Calculated properties

Crystal  Symmetry  Method  Result
ScHfCo4  F-43m  DFT-r2SCAN  unscreened plasma energy of free electrons 3.64 eV; lowest plasmon 15.13 eV; plasmonic quality −ε1/ε2 at 633 nm 0.19; sunlight absorbed by an opaque piece 38 %; daylight through a 10 nm film 17 %; mean interband ε2 from 800 to 2500 nm 46
InY2Zn  P4/mmm  DFT-r2SCAN  volume 24.5 Å³/atom
AgCr2K3O8  P-3m1  r2SCAN shifted to the HSE06 gap  refractive index at long wavelengths 2.00; electronic permittivity 3.99; refractive index at 589 nm 2.08; birefringence at long wavelengths 0.009; birefringence at 589 nm 0.002; Abbe number 15
Ca4In5Sc  P4/mmm  DFT-r2SCAN  calculated band gap 0.00 eV
Mg3Ni4In  P4/mmm  DFT-r2SCAN  nearest neighbours (Mg–Ni) 2.62 Å; nearest neighbours (Ni–In) 2.64 Å
AgCr2O6  P-1  DFT-HSE06  calculated band gap 1.77 eV
B12CaSc  P4/mmm  DFT-r2SCAN  formation energy -0.37 eV/atom
AuCa2Ir  P4/mmm  DFT-r2SCAN  colour CIELAB (L*) 83; colour CIELAB (a*) 3; colour CIELAB (b*) 6; colour CIELAB (C*) 7
In2LaMg  P4/mmm  DFT-r2SCAN  colour CIELAB (L*) 87; colour CIELAB (a*) -2; colour CIELAB (b*) 5; colour CIELAB (C*) 5
GePZr4  P4/mcc  DFT-r2SCAN  reflectance (450 nm) 48 %; reflectance (550 nm) 52 %; reflectance (633 nm) 55 %; reflectance (650 nm) 56 %
NbSe4Ta2  C2/m  DFT-r2SCAN  electrons per atom (filled shells, Ta 5d) 4.0; band centre from the Fermi level (filled shells, Ta 5d) -2.94 eV; electrons per atom (filled shells, Nb 4d) 4.2; band centre from the Fermi level (filled shells, Nb 4d) -2.64 eV; electrons per atom (filled shells, Se 4p) 4.4; band centre from the Fermi level (filled shells, Se 4p) -4.37 eV
CSe4Y5  I4/mmm  DFT-r2SCAN  field gradient Vzz (C) -2.46 ×10²¹ V/m²; field gradient's asymmetry (C) 0.00